DFT results

crystal  space group  case  functional  result
Sr2GaO3Br  P4/nmm  (001) surface  r2SCAN meta-GGA  electron affinity at the semilocal level 3.94 eV; VBM depth below vacuum (semi-local functional) 6.89 eV
stannite copper zinc germanium sulfide  -  substitutional Os impurity at the Cu site  r2SCAN, against HSE06's band edges  donor transition level below the conduction band minimum 0.70 eV; acceptor ionization energy 1.08 eV; deepest defect level measured from the nearest band edge 0.70 eV
BiSbS3 (100) surface  No. 62  -  DD-RSH-CAM, as a correction to r2SCAN+rVV10  E_vac − E_VBM (DD-RSH-CAM) 5.72 eV; E_vac − E_CBM (DD-RSH-CAM) 4.20 eV
lithium thioantimonate  No. 31  -  r2SCAN+rVV10  D_calc 2.61 g cm⁻³; ΔE vs. competing phases -22 meV per atom; E_coh 3.48 eV/atom